DFT results

We ran PET-OMat-S (machine-learned potential) on Fe4Co4SiGe3 [Pm] and found that its formation energy is -0.19 eV/atom.
We ran SCAN+rVV10 on Ca2AsH [P4/nmm] (remark: doubtful: it includes the strain energy of another functional's geometry) and found that its formation energy is -1.10 eV/atom.
When Mo2W3Ta2 [R-3m] is calculated with MS1 (remark: doubtful: it includes the strain energy of another functional's geometry), the formation energy is -0.13 eV/atom.
When Ti2HfZr3Ge2P [Amm2] is calculated with LDA (remark: doubtful: it includes the strain energy of another functional's geometry), the formation energy is -0.98 eV/atom.
We ran r2SCAN on Ti2TaGe2 [P4/mbm] and found that its formation energy is -0.65 eV/atom.
When Na2GeSe3 [P21/c] is calculated with HSE06, the formation energy is -0.86 eV/atom.
We ran AM05 on GaIn5As2Sb4 [Cm] (remark: doubtful: it includes the strain energy of another functional's geometry) and found that its formation energy is -0.13 eV/atom.
When MgSbSe2Br [C2/m] is calculated with r2SCAN, the formation energy is -0.99 eV/atom.